zinc blende Zn0.67Mg0.33O with Ce on 2.08% of the cation sites and compensating vacancies on 2.08% of the cation sites, stress-free, one quasi-random Zn30Mg16CeO48 cell
functional: GGA-PBEsol
remark: not checked against measurements
energy difference from the wurtzite phase, E − E_wurtzite: 27.6 meV per formula unit

the reaction MoH2Cp2(g) + NH3(g) → MoN(s) + 25/6 C2H2(g) + 5/3 CH4(g)
functional: r²SCAN+rVV10//rev-vdW-DF2
remark: this method missed its lab check, putting depositions too far uphill
reaction energy from total electronic energies: 7.10 eV
reaction free energy at 200 °C with each gas at 1 bar: 3.73 eV
reaction free energy at 300 °C with each gas at 1 bar: 3.10 eV
reaction free energy at 400 °C with each gas at 1 bar: 2.46 eV

aqueous cleavage of the Si-O bond of Si(OH)3-OB(OH)3⁻ (a cluster model of borosilicate glass) by HF with H3PO4, 3 further explicit waters, etchant at 1 mol/L, its parts already together, associative path
functional: LC-ωPBE-D3(BJ)/SMD//B3LYP-D4
remark: this method missed its lab check; in ωB97M-V/SMD it lies below a neighboring minimum, so is no barrier from that side
relative Gibbs energy of TS2 (hydrogen transfer, 25 °C, separated reactants as zero): 7.5 kJ/mol

α-Al2O3 [R-3c, No. 167], C–Cu defect pair (C_O–Cu_i), charge 0, spin 1/2, about C1 symmetry, nucleus: C with 4 Al at 1.90 to 1.99 Å and 1 Cu at 1.91 Å, part of the defect, 1.91 Å from the atom with the most spin
functional: DD-PBE0 on HSE06 geometries
A_iso(¹³C): 12.1 MHz
dipolar part of the ¹³C hyperfine interaction, (A∥ − A_iso)/2: 31.8 MHz
net spin within the atom's Voronoi cell: 0.317 electrons

reaction H2* → 2 H* on Si-terminated C54-TiSi2(111) precovered with 10.3 Cl per nm², 1.36 nm² cell
functional: rev-vdW-DF2
remark: the layer has a lower arrangement that the search missed; the barrier may be far too high, as the path may not begin at the reactant's lowest pose; the surface itself rearranges; counts from the reactant's rearranged layer; the top may be too high, as its layer is in a higher form than the reactant's; may include a further rebuilding of the surface
breaking H–H bond length in the transition state: 1.14 Å
transition-state imaginary-mode wavenumber with immobile slab atoms, sign dropped: 825 1/cm
q_Bader(ads) at the TS: -0.46 e
ZPE difference between transition state and initial state: 0.01 eV

tetragonal (P42/nmc) HfO2 with Ag on 6.25% of the cation sites and compensating vacancies on 4.69% of the O sites, stress-free, one quasi-random Hf30Ag2O61 cell
functional: r²SCAN+rVV10
remark: the tetragonal cell is distorted, and is tetragonal only on average
Ag effective coordination number: 6.4
d_mean(Ag), bond length: 2.479 Å
Hf effective coordination number: 6.6
d_mean(Hf), bond length: 2.128 Å
O effective coordination number: 3.4
d_mean(O), bond length: 2.136 Å

clean Cu(110), ordered monolayer of the phosphonic acid C10H6F17O3P (R-PO(OH)2 → RPO3H* + ½ H2, R = 1H,1H,2H,2H-perfluorodecyl), 3.72 molecules per nm², 2 per cell
functional: r²SCAN+rVV10 on rev-vdW-DF2 geometries
remark: not checked against measurements; a thicker slab binds a little more weakly
SAM formation energy per molecule vs the unfunctionalized surface and gas-phase precursor (negative if exothermic): -3.14 eV

amorphous gallium zinc oxide with an atomic Ga:Zn ratio of 1:5, 78 O atoms, defect-free, quenched sample 5
functional: LAK on r²SCAN geometries
remark: such values missed their lab check; a learned potential made the glass
mean absolute ¹⁷O NQCC (C_Q) over all O nuclei: 2.92 MHz
mean oxygen-17 quadrupolar coupling magnitude C_Q for the 22 atoms with 3 metal nearest neighbours: 4.15 MHz
mean oxygen-17 quadrupolar coupling magnitude C_Q for the 54 atoms with 4 metal nearest neighbours: 2.43 MHz

bare GaAs(110), band of the As-Si stretch of Si bonded to As and three C (one mode per cell) at the reacting site after the step SiMe3(NMe2) → SiMe3* + NMe2*, 1.4 nm² cell
functional: rev-vdW-DF2
remark: the product may have lower forms
mean bond length ⟨r⟩ of the stretching bonds: 2.403 Å

Mn in place of Sc at the Al3Sc(111)/SiC(111) (3C polytype, Si-terminated) coincidence interface, one solute atom per 1.16 nm², matched at 4:13 surface cells, rotated by 13.9°, SiC strained by 4.1% and 4.1%
functional: GGA-PBEsol
remark: the same calculation in r2SCAN missed its lab check; an idealized interface, with no sites tried inside the SiC; the conductor would break within itself first; includes a transfer of charge that parted faces wouldn't have
free-surface minus interface segregation energy per solute atom (Rice-Wang, negative = embrittling), with the solute on the SiC fracture surface: 2.37 eV

beta-Si3N4, C–C defect pair (C_N–C_Si), in its lowest form at each charge
functional: HSE
remark: its two charges lie on unlike sites or axes; not checked against measurements
acceptor ionization energy (-1/0): 2.26 eV
pressure coefficient of ε(0/-1) − E_V: 38 meV/GPa
linear pressure coefficient of E_CBM − ε(0/-1): -24 meV/GPa

bare WC(0001), ending in W, ordered monolayer of the phosphonic acid C10H6F17O3P (R-PO(OH)2 → RPO3H* + ½ H2, R = 1H,1H,2H,2H-perfluorodecyl), 3.42 molecules per nm², 1 per cell
functional: rev-vdW-DF2
remark: this kind of calculation missed its lab check; such tilts were far too large
chain tilt with respect to the substrate normal: 36 degrees